First-principles data

With the study of a defect (r²SCAN, against HSE06's band edges), we obtain for a N-for-O substitution in La₂Zr₂O₅SeS in I4mm, No. 107 a defect's formation energy in mid-gap, under the growth that favours it of 0.77 eV.

With the study of a defect (r²SCAN, against HSE06's band edges), we obtain for H in an interstitial position in B₉C₂N₉ in R3m, No. 160 a defect's formation energy in mid-gap, under the growth that favours it of 3.80 eV.